DFT results

* aluminum-doped HfO2, monoclinic P21/c polymorph, 6.25% cation-site substitution, 1.56% of O sites vacant as compensation, clamped to the polar phase's (111) plane at +1% biaxial strain, in its own lowest orientation, one quasi-random Hf30Al2O63 cell: r2SCAN+rVV10 (remark: the monoclinic phase is strongly distorted) mean Bader charge on Al atoms 2.59 e, mean Bader charge on Hf atoms 2.73 e, mean Bader charge on O atoms -1.38 e
* In-substituted AlN in the layered hexagonal phase, kept flat, with In at 33.3% cation-site occupancy, clamped to the wurtzite phase's (0001) plane at 0% biaxial strain, one quasi-random Al32In16N48 cell: r2SCAN+rVV10 mean Bader charge on Al atoms 2.51 e, mean Bader charge on In atoms 1.61 e, mean Bader charge on N atoms -2.21 e
* cubic zinc-blende Al0.67Sc0.33N with Ti substituted on 12.5% of the cation sites and 4.17% of the cation sites left vacant for charge compensation, stress-free, one quasi-random Al24Sc16Ti6N48 cell: r2SCAN+rVV10 mean Bader charge on Al atoms 2.48 e, mean Bader charge on Sc atoms 1.87 e, mean Bader charge on Ti atoms 2.00 e, mean Bader charge on N atoms -2.12 e
* P21/c HfO2 with 6.25% of the cations replaced by Al and 6.25% by V, stress-free, one quasi-random Hf28Al2V2O64 cell: r2SCAN+rVV10 mean Bader charge on Al atoms 2.59 e, mean Bader charge on Hf atoms 2.72 e, mean Bader charge on V atoms 2.37 e, mean Bader charge on O atoms -1.35 e
* zinc blende AlN with Hf on 6.25% of the cation sites and compensating vacancies on 2.08% of the cation sites, stress-free, one quasi-random Al44Hf3N48 cell: r2SCAN+rVV10 mean Bader charge on Al atoms 2.49 e, mean Bader charge on Hf atoms 2.30 e, mean Bader charge on N atoms -2.43 e
* antipolar orthorhombic (Pbca) HfO2 with Al on 12.5% of the cation sites and compensating vacancies on 3.12% of the O sites, with the dopants filling adjacent cation planes in turn, normal to the polar phase's c axis, stress-free, Hf28Al4O62 cell: r2SCAN+rVV10 mean Bader charge on Al atoms 2.59 e, mean Bader charge on Hf atoms 2.72 e, mean Bader charge on O atoms -1.40 e
* wurtzite AlN:Ca (12.5% of cation sites) with compensating N vacancies (4.17% of N sites), stress-free, one quasi-random Al42Ca6N46 cell: r2SCAN+rVV10 mean Bader charge on Al atoms 2.49 e, mean Bader charge on Ca atoms 1.41 e, mean Bader charge on N atoms -2.46 e
* Lu-substituted Al0.83Sc0.17N in the layered hexagonal phase, kept flat, with Lu at 16.7% cation-site occupancy, stress-free, one quasi-random Al32Sc8Lu8N48 cell: r2SCAN+rVV10 mean Bader charge on Al atoms 2.50 e, mean Bader charge on Lu atoms 1.92 e, mean Bader charge on Sc atoms 1.89 e, mean Bader charge on N atoms -2.30 e
* Zn/Ti co-substituted wurtzite AlN with cation-site fractions of 8.33% Zn and 8.33% Ti, (0001) film at +3% biaxial strain, one quasi-random Al40Zn4Ti4N48 cell: r2SCAN+rVV10 mean Bader charge on Al atoms 2.50 e, mean Bader charge on Zn atoms 1.10 e, mean Bader charge on Ti atoms 2.06 e, mean Bader charge on N atoms -2.34 e
* P21/c ZrO2 with 12.5% of the cations replaced by Al and 12.5% by Nb, stress-free, one quasi-random Zr24Al4Nb4O64 cell: r2SCAN+rVV10 mean Bader charge on Al atoms 2.60 e, mean Bader charge on Zr atoms 2.68 e, mean Bader charge on Nb atoms 2.87 e, mean Bader charge on O atoms -1.35 e
* wurtzite Al0.67Sc0.33N:Mg (18.8% of cation sites) with compensating N vacancies (6.25% of N sites), stress-free, one quasi-random Al23Sc16Mg9N45 cell: r2SCAN+rVV10 mean Bader charge on Al atoms 2.47 e, mean Bader charge on Sc atoms 1.88 e, mean Bader charge on Mg atoms 1.68 e, mean Bader charge on N atoms -2.27 e
* B-substituted Al0.67Sc0.33N in the layered hexagonal phase, kept flat, with B at 16.7% cation-site occupancy, clamped to the wurtzite phase's (0001) plane at -2% biaxial strain, one quasi-random Al24Sc16B8N48 cell: r2SCAN+rVV10 mean Bader charge on Al atoms 2.50 e, mean Bader charge on Sc atoms 1.87 e, mean Bader charge on B atoms 2.25 e, mean Bader charge on N atoms -2.25 e
* Ca/Ta co-substituted wurtzite AlN with cation-site fractions of 8.33% Ca and 4.17% Ta, stress-free, one quasi-random Al42Ca4Ta2N48 cell: r2SCAN+rVV10 mean Bader charge on Al atoms 2.49 e, mean Bader charge on Ca atoms 1.43 e, mean Bader charge on Ta atoms 2.50 e, mean Bader charge on N atoms -2.41 e
* (Mg, Ti) co-doped layered hexagonal Al0.67Sc0.33N with 8.33% Mg and 8.33% Ti on the cation sites, layers held flat, stress-free, one quasi-random Al24Sc16Ti4Mg4N48 cell: r2SCAN+rVV10 mean Bader charge on Al atoms 2.51 e, mean Bader charge on Sc atoms 1.88 e, mean Bader charge on Ti atoms 2.06 e, mean Bader charge on Mg atoms 1.70 e, mean Bader charge on N atoms -2.19 e
* wurtzite-type AlN with lanthanum substituted on 8.33% of the cation sites, (0001) film at 0% biaxial strain, one quasi-random Al44La4N48 cell: r2SCAN+rVV10 mean Bader charge on Al atoms 2.49 e, mean Bader charge on La atoms 1.81 e, mean Bader charge on N atoms -2.43 e
* wurtzite AlN:Hf with 6.25% cation-site substitution and 2.08% of cation sites vacant for charge compensation, (0001) film at -3% biaxial strain, one quasi-random Al44Hf3N48 cell: r2SCAN+rVV10 mean Bader charge on Al atoms 2.50 e, mean Bader charge on Hf atoms 2.32 e, mean Bader charge on N atoms -2.44 e
* B1-phase AlN with Er occupying 25% of cation sites, stress-free, one quasi-random Al36Er12N48 cell: r2SCAN+rVV10 mean Bader charge on Al atoms 2.51 e, mean Bader charge on Er atoms 1.92 e, mean Bader charge on N atoms -2.36 e
* zinc blende AlN co-doped with 6.25% Zn and 2.08% W on the cation sites, stress-free, one quasi-random Al44Zn3WN48 cell: r2SCAN+rVV10 mean Bader charge on Al atoms 2.49 e, mean Bader charge on Zn atoms 1.07 e, mean Bader charge on W atoms 2.49 e, mean Bader charge on N atoms -2.40 e
* La-substituted Al0.75Sc0.25N in the layered hexagonal phase, kept flat, with La at 16.7% cation-site occupancy, clamped to the wurtzite phase's (0001) plane at +2% biaxial strain, one quasi-random Al28Sc12La8N48 cell: r2SCAN+rVV10 mean Bader charge on Al atoms 2.48 e, mean Bader charge on La atoms 1.78 e, mean Bader charge on Sc atoms 1.86 e, mean Bader charge on N atoms -2.21 e
* wurtzite Al0.75Sc0.25N with Mg on 4.17% of the cation sites and Zr on 4.17% of the cation sites, stress-free, one quasi-random Al32Sc12Zr2Mg2N48 cell: r2SCAN+rVV10 mean Bader charge on Al atoms 2.49 e, mean Bader charge on Zr atoms 2.28 e, mean Bader charge on Sc atoms 1.89 e, mean Bader charge on Mg atoms 1.69 e, mean Bader charge on N atoms -2.30 e
* HfO2, tetragonal, S.G. P42/nmc, cation sites 3.12% Al and 3.12% Ta, stress-free, one quasi-random Hf30AlTaO64 cell: r2SCAN+rVV10 (remark: the tetragonal cell is distorted, and is tetragonal only on average) mean Bader charge on Al atoms 2.59 e, mean Bader charge on Hf atoms 2.73 e, mean Bader charge on Ta atoms 3.03 e, mean Bader charge on O atoms -1.37 e
* Lu-substituted AlN in the layered hexagonal phase, kept flat, with Lu at 8.33% cation-site occupancy, clamped to the wurtzite phase's (0001) plane at +3% biaxial strain, one quasi-random Al44Lu4N48 cell: r2SCAN+rVV10 mean Bader charge on Al atoms 2.52 e, mean Bader charge on Lu atoms 1.91 e, mean Bader charge on N atoms -2.47 e
* polar orthorhombic (Pca21) ZrO2 with Al on 6.25% of the cation sites and Ta on 6.25% of the cation sites, (001) film at 0% biaxial strain, one quasi-random Zr28Al2Ta2O64 cell: r2SCAN+rVV10 mean Bader charge on Al atoms 2.60 e, mean Bader charge on Zr atoms 2.69 e, mean Bader charge on Ta atoms 3.04 e, mean Bader charge on O atoms -1.35 e
* Mg/Ta co-substituted wurtzite AlN with cation-site fractions of 25% Mg and 12.5% Ta, (0001) film at -2% biaxial strain, one quasi-random Al30Mg12Ta6N48 cell: r2SCAN+rVV10 mean Bader charge on Al atoms 2.50 e, mean Bader charge on Ta atoms 2.50 e, mean Bader charge on Mg atoms 1.69 e, mean Bader charge on N atoms -2.30 e